Computed values

## V_O–2H complex near the o-HfO2(100)/a-SiO2 interface, 0.7 Å from interface 1, on the orthorhombic HfO2 side
HSE results
remark: one site in one model; this method missed its lab check
A_iso(177Hf) of the atom with the highest spin population, q = -1: -46.5 MHz